Simulation summary

1. zinc-blende GaAs in F-43m, Bi on Ga's site, charge +2, atom: As with 3 Ga at 2.48 Å and 1 Bi at 2.70 Å, 2.7 Å from the defect: r²SCAN ΔSCF (remark: such values missed their lab check; one k-point can split like atoms by about 0.3 eV; less sure, as charge may have moved towards the hole) binding-energy shift of the As 3d photoemission peak from its position in the defect-free material 0.87 eV, final-state term of the As 3d CLS (referenced to the defect-free bulk) -0.19 eV
2. Al2O3 on the As-terminated (001) face of In0.5Ga0.5As, As atom (bonded to 1 Ga at 2.47 Å, 1 As at 2.50 Å and 1 In at 2.65 Å; 5.1 Å from the defect's centre; 0.9 Å into the In0.5Ga0.5As from the interface) at a regular As-As bond with added F (charge -1; 0.2 Å into the In0.5Ga0.5As from the interface) in a stack: r²SCAN ΔSCF on HSE06 geometries (remark: atoms' shifts narrowly missed their lab check; one small model of the interface; the alloy is an ordered stand-in; the passivant doesn't stay bonded at the defect) As 3d binding energy shift with respect to the same atom without the defect -0.12 eV
3. Al2O3 on the As-terminated (001) face of GaAs, As atom (bonded to 2 Ga at 2.52 to 2.57 Å and 1 As at 2.53 Å; 0.0 Å from the defect's centre; 0.7 Å into the GaAs from the interface) at an As dangling bond (backed by two Ga and one As) (charge -1; 0.7 Å into the GaAs from the interface) in a stack: r²SCAN ΔSCF on HSE06 geometries (remark: atoms' shifts narrowly missed their lab check; one small model of the interface) As 3d binding energy shift with respect to the same atom without the defect -1.04 eV
4. CuAu-I ordered In0.5Ga0.5As, Zn_{Ga}-H_{i}, In and Ga in alternate (001) planes (the real alloy is mostly random), charge 0, atom: As with 1 H at 1.52 Å, 1 Ga at 2.46 Å and 2 In at 2.64 Å, 1.5 Å from the defect: HSE06 ΔSCF on r²SCAN geometries (remark: such values missed their lab check; one k-point can split like atoms by about 0.3 eV) binding-energy shift of the As 3d photoemission peak from its position in the defect-free material 0.52 eV
5. tetragonal germanium(IV) oxide, As_{Ge}-Ga_{Ge}, charge 0, atom: As with 6 O at 1.80 to 1.87 Å, part of the defect: r²SCAN ΔSCF (remark: such values missed their lab check) As 3d core-level binding energy shift relative to substitutional As on the Ge site in charge state +1 -0.45 eV, As 3d initial-state CLS vs. As_Ge (q = +1) -0.46 eV, final-state contribution to the As 3d core-level shift relative to As on the Ge site in charge state +1 0.01 eV
6. wurtzite gallium mononitride in P6_3mc, As_{N}-Vac_{Ga}, charge -3, atom: As with 3 Ga at 2.32 to 2.33 Å and 3 N at 2.88 to 2.92 Å, part of the defect: r²SCAN ΔSCF (remark: such values missed their lab check) As 3d core-level binding energy shift relative to substitutional As on the Ga site in charge state +2 -6.74 eV, As 3d initial-state CLS vs. As_Ga (q = +2) -6.66 eV, final-state contribution to the As 3d core-level shift relative to As on the Ga site in charge state +2 -0.08 eV
7. cubic BAs in F-43m, Si on B's site next to a vacancy of B, charge -2, atom: As with 2 B at 2.08 Å and 1 Si at 2.26 Å, 1.8 Å from the defect: PBEsol ΔSCF on r²SCAN geometries (remark: such values missed their lab check; one k-point can split like atoms by about 0.3 eV) binding-energy shift of the As 3d photoemission peak from its position in the defect-free material -1.70 eV
8. cubic aluminium arsenide, Sn_{Al} defect, charge +1, atom: As with 3 Al at 2.47 Å and 1 Sn at 2.60 Å, 2.6 Å from the defect: HSE06 ΔSCF on r²SCAN geometries (remark: such values missed their lab check; one k-point can split like atoms by about 0.3 eV) binding-energy shift of the As 3d photoemission peak from its position in the defect-free material 0.64 eV